1. the reaction Ir(MeCp)(cod)* → Ir(cyclo[CCH2CH2CHCHCH2CH2CH])(MeCp)* + H* on Ir(111) precovered with 3.7 N per nm², 1.61 nm² cell, cod: 1,5-cyclooctadiene: harmonic transition-state theory on r2SCAN+rVV10//rev-vdW-DF2 (remark: the same calculation in rev-vdW-DF2 missed its lab check on clean surfaces' barriers; any barrier to entering the layer is left out) log10 of the reactive sticking coefficient at 300 °C, neglecting site blocking by the layer 0.0
2. Co_Ti at the coherent C54-TiSi2(001)/O-terminated SiO2(0001) (α-quartz) interface, 1 solute per 0.59 nm², 1:1 surface-cell coincidence, twist 0.1°, SiO2 strain -2.9% and -3.4%, axes set so that a < b < c: PBEsol (remark: not checked against measurements; an idealized interface, with no sites tried inside the SiO2) segregation energy at the most stable site, relative to a substitutional site in bulk TiSi2 (negative = favorable segregation) -0.84 eV